DFT results

Formula & Symmetry & System & Method & Result \\
\hline
Pd8ZnSb2 & Immm & (123) surface & RPBE & energy of hydrogen adsorption with the revised Perdew–Burke–Ernzerhof (RPBE) functional -0.30 eV; energy of sulfur adsorption with the revised Perdew–Burke–Ernzerhof (RPBE) functional -0.784 eV; RPBE adsorption energy of H relative to that of S 0.48 eV \\
Cu$_{2}$TiGa & Fm$\bar{3}$m, #225 & - & DFT-r2SCAN & G 53 GPa; E 141 GPa \\
ZnPSeS$_{2}$ & C2/m, #12 & - & HSE06+D3 & volume per atom 20 Å³ per atom \\
BaTiGe$_{3}$O$_{9}$ & P$\bar{6}$c2, #188 & - & DFT-r2SCAN & B$_{0}$ 105 GPa \\
FeGaO3 & R-3 & - & DFT-HSE06 & heat of formation -1.8 eV/atom \\
PdGe32Si31 & P-43m & - & DFT-HSE06 & calculated band-gap energy 0.0 eV \\
KCuZrSe$_{3}$ & Cmcm, #63 & - & DFT-r2SCAN & crystal density 4.90 g cm⁻³; energy relative to competing phases -57 meV/atom; cohesion energy 4.33 eV/atom \\
wurtzite aluminum nitride & - & neutral aluminum-site vacancy, under aluminum-rich conditions & DFT-r2SCAN & energy of formation 9.6 eV \\
AgMg$_{2}$InSe$_{4}$ & Cm, #8 & - & G0W0 with spin-orbit coupling & calculated band-gap energy 1.4 eV \\
Cu$_{16}$MnMo$_{7}$O$_{32}$ & P1, #1 & - & DFT-r2SCAN & crystal density 5.21 g cm⁻³; energy relative to competing phases 67 meV/atom; cohesion energy 4.83 eV/atom \\
BaAg$_{2}$Zn$_{3}$ & Cmcm, #63 & - & DFT-r2SCAN & B$_{0}$ 57 GPa \\
Hf$_{2}$AlB & P6$_{3}$/mmc, #194 & - & DFT-r2SCAN & B$_{0}$ 112 GPa \\